DFT results

compound  case  functional  remark  result
vacant O site near the boundary between HfO2 and GaN(0001)  a-HfO2/GaN(000-1) N-face, interface 2, 1.9 Å into the a-HfO2, site bonded to 2 Hf  HISS  one site in one model; one charge is only metastable; the glass itself may hold the carrier; the same calculation in HSE06 missed its lab check  ε(-1/-2) − E_VBM, GaN 4.29 eV
non-polar orthorhombic (Pbcn) HfO2 with C on 3.12% of the anion sites and compensating vacancies on 3.12% of the O sites  fully relaxed Hf32C2O60 supercell  PBEsol  not checked against measurements  calculated band gap E_g (counting any defect levels) 2.64 eV
amorphous In-Ga-Zn oxide (In:Ga:Zn = 1:1:2)  O atom (neighbours Zn at 1.88 Å (which has 3 O), Zn at 1.99 Å (4 O), In at 2.25 Å (6 O), In at 2.53 Å (5 O); 2.4 Å from the defect) at an O vacancy (charge +2; the missing O was bonded to 1 Ga and 3 Zn; nearest metals Zn at 2.1 Å, Zn at 2.3 Å, Ga at 2.9 Å, Zn at 2.9 Å and Zn at 3.4 Å), 1 eV broadening, energy scale calibrated to ZnO's measured peak  r²SCAN with a full core hole  such values missed their lab check; a learned potential made the glass  O K-edge absorption onset at a cross section of 0.25 Mb 531.72 eV; O K-edge XAS centroid (528–548 eV) 538.11 eV; 1st peak energy in O K-XANES (of 3 peaks) 533.2 eV; E_peak (O K-edge XAS, 2nd of 3 peaks) 537.4 eV; O K-edge absorption peak energy (3rd of 3 peaks) 542.2 eV
aqueous conversion of [Ce(C2H4NO2)3(H2O)3] (tricapped trigonal prismatic, doublet, ligand bound by 3 amine N and 3 carboxyl O) to [Ce(C2H4NO2)3(H2O)] (capped trigonal prismatic, doublet, ligand bound by 3 amine N and 3 carboxyl O)  balanced by liquid water; ligand, in any protonation state: glycinate  PBE0-D3(BJ)/SMD//B3LYP-D4 with no outer waters  not checked against measurements  ΔG° at 25 °C -4.4 kJ/mol